## a parallel bilayer of CdI2-type ZnBr2 in AbC CaB stacking, sites lettered from the bottom, anions in capitals
r²SCAN+rVV10 results
remark: not checked against measurements
energy relative to AbC AbC stacking: 53.34 meV per unit cell
interlayer spacing between the facing atomic planes: 3.860 Å